Simulation summary

* Fe [Im-3m], Cl trapped at a vacancy, ferromagnetic: PBEsol on rescaled RPBE geometries (remark: not checked against measurements; the small cell strains the interstitial, raising its energy) log₁₀ c_v for 50% Cl trapping at 100 °C (c_v in vacancies per host atom) -66.0, log₁₀ c_v for 50% Cl trapping at 400 °C (c_v in vacancies per host atom) -37.3, log₁₀ c_v for 50% Cl trapping at 800 °C (c_v in vacancies per host atom) -24.0
* trigonal Nb2N (niobium subnitride) [P-31m], Cl bound to the Nb vacancy: r²SCAN+rVV10 on rescaled r²SCAN geometries (remark: not checked against measurements; the lowest interstitial has a host atom off its site, which may take a high barrier to reach; in the undisturbed crystal it would dissolve less, bind to vacancies more strongly and perhaps move faster) log₁₀ c_v for 50% Cl trapping at 100 °C (c_v in vacancies per host atom) -53.1, log₁₀ c_v for 50% Cl trapping at 400 °C (c_v in vacancies per host atom) -29.6, log₁₀ c_v for 50% Cl trapping at 800 °C (c_v in vacancies per host atom) -18.7